Calculated properties

r2SCAN gives ilmenite AgSbO3 (remark: doubtful) a hole effective mass (harmonic mean over directions) of 1.919 m_e.